Compound	Space group	System	Theory	Result
Gd2S3O12	R-3c	155Gd Mössbauer parameters	r2SCAN	isomer shift against a source in SmPd3 (Gd) 0.60 mm/s; quadrupole coupling (Gd) 1.23 mm/s; field gradient Vzz (Gd) 2.80 ×10²¹ V/m²; field gradient's asymmetry (Gd) 0.00
CsCl-type AlGd	Pm-3m	155Gd Mössbauer parameters	r2SCAN	isomer shift against a source in SmPd3 (Gd) 0.36 mm/s; quadrupole coupling (Gd) -0.28 mm/s; field gradient Vzz (Gd) -0.64 ×10²¹ V/m²; field gradient's asymmetry (Gd) 0.00
In3Pt2PdY2Gd	Amm2	155Gd Mössbauer parameters	r2SCAN	isomer shift against a source in SmPd3 (Gd) 0.35 mm/s; quadrupole coupling (Gd) 3.43 mm/s; field gradient Vzz (Gd) 7.80 ×10²¹ V/m²; field gradient's asymmetry (Gd) 0.44
Pd2GdGe	Pnma	155Gd Mössbauer parameters	r2SCAN	isomer shift against a source in SmPd3 (Gd) 0.36 mm/s; quadrupole coupling (Gd) 3.41 mm/s; field gradient Vzz (Gd) 7.75 ×10²¹ V/m²; field gradient's asymmetry (Gd) 0.75
AuGdLa2O6	P-1	155Gd Mössbauer parameters	r2SCAN	isomer shift against a source in SmPd3 (Gd) 0.56 mm/s; quadrupole coupling (Gd) 12.51 mm/s; field gradient Vzz (Gd) 28.4 ×10²¹ V/m²; field gradient's asymmetry (Gd) 0.20
GdPuH2I4	P-6m2	155Gd Mössbauer spectrum	r²SCAN+rVV10	isomer shift against a source in SmPd3 (Gd) 0.64 mm/s; quadrupole coupling (Gd) 2.67 mm/s; field gradient Vzz (Gd) 6.08 ×10²¹ V/m²; field gradient's asymmetry (Gd) 0.04
Mg23Gd6C	Fm-3m	155Gd Mössbauer parameters	r2SCAN	isomer shift against a source in SmPd3 (Gd) 0.38 mm/s; quadrupole coupling (Gd) -3.22 mm/s; field gradient Vzz (Gd) -7.31 ×10²¹ V/m²; field gradient's asymmetry (Gd) 0.01
SnPdGd	Pnma	155Gd Mössbauer parameters	r2SCAN	isomer shift against a source in SmPd3 (Gd) 0.48 mm/s; quadrupole coupling (Gd) 0.97 mm/s; field gradient Vzz (Gd) 2.21 ×10²¹ V/m²; field gradient's asymmetry (Gd) 0.82
GdLaS2	R-3m	155Gd Mössbauer parameters	r2SCAN	isomer shift against a source in SmPd3 (Gd) 0.69 mm/s; quadrupole coupling (Gd) 0.53 mm/s; field gradient Vzz (Gd) 1.21 ×10²¹ V/m²; field gradient's asymmetry (Gd) 0.23
MgCu2-type Ru2Gd	-	155Gd Mössbauer parameters	r2SCAN	isomer shift against a source in SmPd3 (Gd) 0.19 mm/s; quadrupole coupling (Gd) 0.00 mm/s